MnLiNaBr₂Cl₂ [Pm, No. 6] by MACE-MPA-0 (machine-learned potential) → transverse speed of sound in a polycrystal 1.781 km/s, elastic Debye temperature 201.7 K
ordered Ta₁.₅Nb₀.₅NiSi₂ [Cm, No. 8] by MACE-MPA-0 (machine-learned potential) → transverse speed of sound in a polycrystal 3.601 km/s, elastic Debye temperature 494.0 K
ZnLiKTe₂ [C2/m, No. 12] by PBEsol → transverse speed of sound in a polycrystal 1.540 km/s, elastic Debye temperature 167.3 K
VTi₃O₆ [R3, No. 146] by SevenNet-l3i5 (machine-learned potential) → transverse speed of sound in a polycrystal 2.976 km/s, elastic Debye temperature 455.6 K
ordered K₀.₅Li₀.₅NbO₃ [R3, No. 146] by PBEsol → transverse speed of sound in a polycrystal 2.660 km/s, elastic Debye temperature 358.4 K
Ga2AlN2As [Imm2] by PBEsol → transverse speed of sound in a polycrystal 3.279 km/s, elastic Debye temperature 449.5 K
VCaRbI₅Cl [P1, No. 1] by PET-OMat-S (machine-learned potential) → transverse speed of sound in a polycrystal 1.010 km/s, elastic Debye temperature 95.83 K
ordered Sc₄Al₀.₅In₀.₅SeS₂ [C2/m, No. 12] by PET-OMAD-S (machine-learned potential) → transverse speed of sound in a polycrystal 3.131 km/s, elastic Debye temperature 389.1 K